Simulation summary

Crystal  Space group  Case  Functional  Wavenumber below which vibrational modes carry 50% of the heat current [cm-1]  Wavenumber below which vibrational modes carry 90% of the heat current [cm-1]
Mn$_{2}$ZrS$_{4}$  P4$_{1}$22  temp. 300 K  r²SCAN  36  63